DFT results

Formula & Symmetry & Method & net magnetization [μB/atom] \\
\hline
Al2HgO4 & Fd-3m & GGA-PBE & 0.00 \\